| formula | functional | remark | reaction energy (electronic) [eV] | free energy of reaction, ΔG<sub>r</sub>, at 200 °C and a partial pressure of 1 bar for each gas [eV] | free energy of reaction, ΔG<sub>r</sub>, at 300 °C and a partial pressure of 1 bar for each gas [eV] | free energy of reaction, ΔG<sub>r</sub>, at 400 °C and a partial pressure of 1 bar for each gas [eV] |
|---|---|---|---|---|---|---|
| reaction Ti(N(CH3)2)2Cl2(g) + 6 SiH3Cl(g) → TiSi2(s) + 2 CH3NCH2(g) + 4 SiCl2(g) + 10 H2(g) | optB88-vdW//rev-vdW-DF2 | this method missed its lab check, putting depositions too far uphill | 8.38 | 2.24 | 1.13 | 0.02 |